Compound; System; Theory; Remark; Result
O vacancy near the SiO2/4H-SiC(1-100) interface; 4.4 Å from interface 1 in a-SiO2, coordinated by 2 Si; TASK; "one site in one model; the same calculation in HSE06 missed its lab check"; transition level above valence band of 4H-SiC (+2/0) 0.17 eV
C vacancy near the interface of an Al2O3 layer on 4H-SiC(0001); SiC side of interface 1 between Si-face 4H-SiC(0001) and Al2O3, depth 1.4 Å, site with bonds to 4 Si; r²SCAN; "one site in one model; a metastable level in HSE06; the defect moves or rebonds away from this site; the same calculation in HSE06 missed its lab check"; "transition level above valence band of 4H-SiC (+2/+1) 1.64 eV; transition level above valence band of 4H-SiC (+1/0) 1.36 eV"